Computed values

Calculations on the gas-phase dissociative electron attachment e⁻ + ZrCl3(Me-amd) → ZrCl2(Me-amd)⁻ + Cl (Me-amd: N,N'-dimethylacetamidinato) with r2SCAN-D4//ωB97X-D3(BJ) (remark: not checked against measurements; a ground state's spin is unsure) yield a thermodynamic threshold (T = 0 K) of 4.27 eV.
With DFT-r2SCAN, we obtain for nitrogen incorporated in place of oxygen in a low-density amorphous InGaZnO4 network (mass density 5.53 g/cm³) (charge -1, as a nitride ion, with N bonded to Ga at 1.95 Å, Zn at 1.95 Å, Zn at 1.96 Å, In at 2.14 Å) (remark: a learned potential made the glass) a highest harmonic vibrational frequency of the defect atoms (host fixed) of 671 cm^-1 and a net Bader charge of that nitrogen atom of -1.53 e.
Calculations on the reaction Rh(cyclo[CCH2CH2CHCHCH2CH2CH])(acac)* → Rh(acac)* + cyclo[CCH2CH2CHCHCH2CH2CH]* on Rh(211) (acac: acetylacetonate) with r2SCAN+rVV10//rev-vdW-DF2 (remark: the same calculation in rev-vdW-DF2 missed its lab check; the barrier may be far too high, as the path may not begin at the reactant's lowest pose; DFT didn't follow the whole path; the slab's lower magnetic state isn't used) yield an intrinsic activation energy of the surface step, from the adsorbed reactant of 0.97 eV.
Calculations on the gas-phase dissociative electron attachment e⁻ + Cu(nacnac)(PH3) → Cu(PH3) + nacnac⁻ (nacnac: N,N'-dimethyl-2,4-pentanediiminato) with ωB97M-V//ωB97X-D3(BJ) (remark: not checked against measurements) yield a thermodynamic threshold (T = 0 K) of 2.42 eV.
Calculations on the surface reaction CH3CHCH2_ads → CH3CHCH_ads + H_ads on HfN(100), Hf/N termination with rev-vdW-DF2 (remark: the program warned about an electronic state) yield a TS C···H distance (bond cleavage) of 1.72 Å, an absolute value of the transition-state imaginary frequency, frozen slab of 674 cm^-1, a net QTAIM charge on the adsorbate in the transition state of -1.02 e and a zero-point energy correction to the forward activation energy of -0.11 eV.
Calculations on tetragonal Zr2Cu (DFT-r2SCAN optimised crystal structure) with DFT-PBEsol (remark: the lattice has imaginary phonons at 295 K in one or more functionals) yield a ρλ along the a axis at constant λ of 13.2 ×10⁻¹⁶ Ω m², a resistivity–mean free path product for transport along c, constant-λ approximation of 19.8 ×10⁻¹⁶ Ω m² and a ρ0λ from the directionally averaged conductivity in the constant-mean-free-path approximation of 14.9 ×10⁻¹⁶ Ω m².
Calculations on the process AsH2(SiH3)(g) + e⁻ → AsH(SiH3)(g) + H⁺(g) + 2e⁻ with CCSD(T)//ωB97X-D3(BJ) (remark: not checked against measurements) yield a thermodynamic threshold (T = 0 K) of 16.70 eV.
With LC-ωPBE-D3(BJ)/SMD//B3LYP-D4, we obtain for hydrolysis of the Si–N bond in the silicon nitride cluster model Si(OH)3-NHSiF3 by water in aqueous solution (3 additional explicit water molecules, pure water, associative mechanism) (remark: this method missed its lab check; in ωB97M-V/SMD it lies below a neighboring minimum, so is no barrier from that side) a free energy of activation from the separated reactants to the first transition state at 25 °C (Si–O bond formation with 2 hydrogen transfers) of 78.7 kJ/mol.
With RPBE//rev-vdW-DF2, we obtain for the loss of one H atom from adsorbed Ru(C2H5) to the Ru(10-15) surface, leaving Ru(C2H4)* and H* (remark: this method puts whole depositions too far uphill) a surface reaction energy ΔE, each adsorbate in its own cell of -0.37 eV.
With r2SCAN+rVV10//rev-vdW-DF2, we obtain for NH2 on Pt(111) (supercell area of 1.29 nm²) (remark: the surface itself rearranges; at best metastable in rev-vdW-DF2) an average formation energy per adsorbate with respect to NH3 and H2 gases, 14.0 adsorbates/nm² of 0.59 eV.
With HSE06 on r2SCAN+rVV10 geometries, we obtain for a slab model of the orthorhombic Pbcn Hf0.5Zr0.5O2 (100) surface (free-standing, 6 cation layers) (bare slab biaxially strained by +1.5%, Hf and Zr on alternating cation planes, indices based on a 4.9 × 5.7 × 5.2 Å unit cell) (remark: not checked against measurements; the k-mesh can miss a band edge) an average ionization potential of the two surfaces of 8.43 eV, an electron affinity averaged over both surfaces of 2.70 eV and a computed band gap (counting any surface states) of 5.73 eV.
Calculations on a hydrogen interstitial defect (H_i) in V (Im-3m, no. 229) (in equilibrium with H2 at 1 bar, compound phases excluded) with PBEsol on rescaled r2SCAN geometries (remark: run without spin, though r2SCAN would give the crystal moments; beyond the dilute limit, so only a formal value) yield a log₁₀ solubility of H (H/host atomic ratio) at 100 °C of 3.2, a log₁₀ solubility of H (H/host atomic ratio) at 400 °C of 0.5 and a log₁₀ solubility of H (H/host atomic ratio) at 800 °C of -0.8.
Calculations on TiCl4 adsorbed on hydroxylated α-Al2O3(0001), with 5.1 terminal OH and 5.1 bridging OH per nm² (coverage 0.73 per nm², intact) with RPBE-D3//r2SCAN+rVV10 (remark: not checked against measurements) yield an adsorption energy (negative if bound) of -0.86 eV.
With optB88-vdW//rev-vdW-DF2, we obtain for loss of one Cl atom from adsorbed SiCl2I to the surface, forming SiClI* and Cl*, on Si-terminated CoSi2(111) (remark: not checked against measurements) a surface reaction energy ΔE, each adsorbate in its own cell of 0.10 eV.
Calculations on ion-pair production in the gas phase (e + Zr(NCO)4 → Zr(NCO)3⁺ + NCO⁻ + e) with PBE0-D3(BJ)//ωB97X-D3(BJ) (remark: not checked against measurements) yield a thermodynamic threshold (T = 0 K) of 8.91 eV.
Calculations on one W atom adsorbed on 6% biaxially tensile-strained free-standing pristine monolayer h-BN (adsorption configuration, supercell of 72 atoms excluding the adatom) with HSE06+rVV10 on r2SCAN+rVV10 geometries yield an ε_HOMO relative to E_vac on the atom's side of -4.34 eV and a LUMO energy relative to the vacuum level on the atom's side of -2.37 eV.
Calculations on the gas-phase dissociative electron attachment e⁻ + BH2(NEt2) → BH2 + NEt2⁻ with r2SCAN-D4//ωB97X-D3(BJ) (remark: not checked against measurements) yield a thermodynamic threshold (T = 0 K) of 4.65 eV.
Calculations on the reaction N-H* + SiCl4 → N-SiCl3* + HCl on amorphous Si3N4 with 4.3 NH2 and 4.3 NH per nm² (1.16 nm² cell, gas at 10 Pa) with transition-state theory on rev-vdW-DF2//r2SCAN+rVV10 (remark: this method missed its lab check on sticking probabilities; its edge-sharing tetrahedra may be unusually reactive; one patch of a glass that a learned potential made; the adsorbed by-product has given its proton to another atom; the slab has a lower form) yield a log10 kr (reverse reaction, kr in s⁻¹) at 250 °C of -0.8.
Calculations on H2O adsorbed on bare GaSb(110) (coverage 0.63 per nm², intact) with r2SCAN+rVV10 (remark: this method missed its lab check) yield an adsorption energy (negative if bound) of -0.83 eV.
Calculations on an In atom (with a share of the trapped electrons; neighbours O at 2.08, 2.18, 2.33 and 2.57 Å; nearest metal Zn at 2.82 Å; 3.64 Å from the defect) at interstitial H (charge -1; as a hydroxyl; nearest metals Zn at 2.4 Å, Zn at 2.4 Å, Zn at 2.5 Å, In at 2.7 Å and In at 3.0 Å) in amorphous In-Zn oxide (In:Zn = 1:1) with DFT-r2SCAN (remark: such values missed their lab check, which had only other elements; a learned potential made the glass; it may ionize in a larger cell; metals trap two of the electrons, and in HSE06 such forms are almost never as stable as charge +1) yield a C_Q (e²qQ/h) of ¹¹⁵In of -343 MHz and a ηQ of 0.59.
Calculations on LiRhAl2 (Fm-3m) with r2SCAN + spin-orbit coupling + Boltzmann transport (remark: the same calculation in r2SCAN missed its lab check) yield a phonon contribution to the electrical resistivity at 295 K of 8.70 micro-ohm cm, a phonon contribution to the electrical resistivity at 373 K of 11.4 micro-ohm cm and a phonon contribution to the electrical resistivity at 673 K of 21.2 micro-ohm cm.
With r2SCAN+rVV10, we obtain for a C atom (in CH3; bonded to 3 H, and to 3 Mo of the surface) of reacted AlMe3 (split into C2H6Al (on O) and CH3 (on Mo)) on 0.5 ML O(3-fold hollow)/Mo(110)-(2×1) (surface coverage 0.89 nm⁻²) (remark: other products may be lower) a min. C-H bond distance of 1.10 Å, a largest bond length d(C–H) of 1.11 Å, a shortest C(adsorbate)–Mo(surface) bond length of 2.28 Å, a length of the longest bond from carbon to surface molybdenum of 2.66 Å and a vertical position with respect to the top non-H surface atom prior to adsorption of 0.7 Å.
Calculations on gaseous GeBrI3⁺ (doublet, rearranged, cation of: bromotriiodogermane) with ωB97X-D3(BJ) yield a net atomic charge of germanium in the Hirshfeld scheme of 0.29 e, a net atomic charge of bromine in the Hirshfeld scheme of 0.04 e, a least positive iodine partial atomic charge (Hirshfeld) of 0.14 e, a most positive I net atomic charge by Hirshfeld partitioning of 0.27 e, a Hirshfeld atomic spin population of germanium of 0.01 and a Hirshfeld atomic spin population of bromine of 0.00.
With RPBE//rev-vdW-DF2, we obtain for the reaction (Cp)* → CHCHCHCHCH* on N/Ti-terminated TiN(100) (remark: not checked against measurements) a surface reaction energy ΔE, each adsorbate in its own cell of 2.05 eV.
Calculations on the gas-phase reaction TaF2(OH)3 → TaF2(OH)2 + OH with ωB97M(2)//PBE0-D3(BJ) (remark: not checked against measurements) yield a bond dissociation enthalpy at 298 K of 484.5 kJ/mol.
Calculations on the gas-phase dissociative ionization e⁻ + BBr3(py) → BBr2(py)⁺ + Br + 2 e⁻ (py: pyridine) with B2GP-PLYP-D3(BJ)//ωB97X-D3(BJ) (remark: not checked against measurements) yield a thermodynamic threshold (T = 0 K) of 8.99 eV.
With DFT-HSE06, we obtain for a platinum interstitial defect (Pt_i) in quartz (SiO2) (P3_221, no. 154) (charge -1, spin 1/2, about C1 symmetry, nucleus: O with 2 Si at 1.62 to 1.63 Å and 1 Pt at 2.34 Å, 2.34 Å from the atom with the most spin) (remark: this charge is never the stable one) a principal component of A(¹⁷O) with the smallest absolute value of -25.3 MHz, a principal component of A(¹⁷O) with the second-largest magnitude of -25.7 MHz, a ¹⁷O principal hyperfine coupling constant (largest in magnitude) of -36.1 MHz and a core spin-polarisation contribution to A_iso(¹⁷O) of 1.94 MHz.
Calculations on the reaction O-Hf(NEt2)3* + H2O → O-Hf(NEt2)2(OH)* + HNEt2 (co-reactant's ligand exchange; following O-H* + Hf(NEt2)4 → O-Hf(NEt2)3* + HNEt2; the grafted Hf is bonded to two O of the surface) on hydroxylated m-HfO2(-111), OH_t = 2.3 nm⁻² and OH_br = 2.3 nm⁻² (t = terminal, br = bridging) (1.31 nm² supercell) with ωB97M-V//r2SCAN+rVV10 (remark: not checked against measurements) yield an E_ads before reaction (negative = bound) of -1.31 eV, an energy of the separated products relative to the separated reactants of -1.08 eV and a reaction energy from separated reactants to adsorbed products, before desorption of -0.37 eV.
Calculations on the 104° asymmetric (2 -3 5)/(-1 0 -1) grain boundary in NiSi (structure type MnP) decorated with C interstitials (rank 104 among 147 sites, lowest MLIP energy first, solute density 0.79 nm⁻²) with LAK + Landauer transport (remark: the same calculation in r2SCAN missed its lab check on pure metals' clean boundaries; may depend on the cell's size; may not be converged) yield an impurity-induced excess boundary resistance (resistance × area) of 0.2 fΩ m², an areal resistance of 2.21 fΩ m², a mean electron reflectivity seen from the (2 -3 5) grain of 55.2 %, a mean electron reflectivity seen from the (-1 0 -1) grain of 58.3 % and a conductance per area from the Landauer formula of 0.2573 ×10¹⁵ S/m².
With TASK on r2SCAN geometries, we obtain for Se-substituted GaAs (F-43m, As-site dopant fraction 6.25%, dopant concentration 1.4×10²¹ cm⁻³) (periodically repeated neutral dopants, lattice constants fixed at the undoped r2SCAN values, no SOC) (remark: the same calculation in HSE06 missed its lab check; the sampled k-points may miss some valleys) an optical bandgap increase of the undoped host with as many excess electrons in a homogeneous neutralizing background of 0.876 eV, an electron effective mass from the plasma frequency (undoped host in jellium, same n) of 0.237 m₀ and an unscreened free-carrier plasma energy of the undoped crystal with as many electrons and a uniform neutralising background of 2.83 eV.
Calculations on CH3CH2CH3/Al3Ti(110) (Al-terminated) with optB88-vdW//rev-vdW-DF2 (remark: the same calculation in rev-vdW-DF2 missed its lab check) yield an adsorption energy E_ads (negative = bound) of -0.33 eV and a formation energy (reference species: CH4(g), H2(g)) of 1.00 eV.
Calculations on N on S's site next to N on S's site in 2H-WS2 (P63/mmc) (2H polytype, at the measured lattice, charge 0, atom: W with 2 N at 2.01 Å and 4 S at 2.42 to 2.45 Å, 2.0 Å from the defect) with DFT-r2SCAN yield a net Bader charge on W in the ground state of 1.70 e and a shift in the QTAIM atomic charge of W from its value in the defect-free crystal of 0.32 e.